First-principles data

Within HSE06-D3(BJ)//r2SCAN+rVV10, the etch step (*Ge)3Ge(NH2) + HF(g) → (*Ge)2GeF(NH2) + *GeH (HF breaking the Ge-Ge back bond) on Ge(111) covered by 1 ML H (one per top Ge atom) (1.25 nm² cell) (remark: r2SCAN+rVV10 missed its lab check on barriers; a higher saddle may lie on the way; a lower path may exist) is found to have an intrinsic activation energy (relative to the adsorbed reactant) of 2.52 eV, an energy of the transition state relative to the isolated reactants of 1.90 eV and an E_b,rev of 1.30 eV.
The etch step (*N)2(*NH)Si(NH2) + HCl(g) → (*N)2(*NH)SiCl + NH3(g) (HCl replacing NH2) on β-Si3N4 (0001) slab with 6.0 surface NH2 and 6.0 surface NH per square nanometer (1.50 nm² cell) was studied in RPBE//r2SCAN+rVV10 (remark: r2SCAN+rVV10 missed its lab check on barriers; a higher saddle may lie on the way; the saddle covers only a later part of the step), where its E_a from the initial state of the path equals 1.95 eV, its energy of the transition state relative to the isolated reactants equals 1.36 eV and its maximum energy climb along the path through desorption, from any state to a later one equals 1.95 eV.
Within rev-vdW-DF2//r2SCAN+rVV10, the reaction O-WCl4* + AlEt3 → O-WEtCl3* + AlEt2Cl (ligand swap with a co-reactant; following O-H* + WCl5 → O-WCl4* + HCl; the grafted W is bonded to one O and one OH of the surface) on silanol-terminated SiO2(101) in the α-cristobalite structure, α_OH = 4.9 OH/nm² (single silanols only) (1.63 nm² cell) (remark: not checked against measurements; a lower path may exist) is found to have an activation barrier from the adsorbed state of 0.16 eV, an apparent activation energy (TS relative to the separated reactants) of -0.98 eV, a barrier for the back reaction of the adsorbed products of 0.81 eV and an overall barrier height, largest energy difference between any state and a later, higher one, counting desorption of 1.04 eV.
Within HSE06-D3(BJ)//r2SCAN+rVV10, the reaction SnH3* + H* → SnH2* + H2(g) (elimination from an adsorbed fragment; the group's H leaves with the other site's H) at two bonded surface atoms (Si-SnH3 and Si-H) on silicon (110) passivated with hydrogen except at the sites involved (1.25 nm² cell) (remark: not checked against measurements) is found to have an energy barrier of 1.91 eV.
The etch step *Ga + *NH2 + HF(g) + H2O(g) → *Ga-F + H2O(g) + NH3(g) (HF turning NH2 into NH3, with H2O as the proton's relay) on GaN(10-10) with coadsorbed NH2 (one on each surface Ga) and H (one on each surface N) (0.99 nm² cell) was studied in HSE06-D3(BJ)//r2SCAN+rVV10 (remark: not checked against measurements), where its activation energy relative to an intermediate equals 0.41 eV, its E(TS) − E(separated reactants) equals -1.18 eV and its reverse barrier from an intermediate equals 0.25 eV.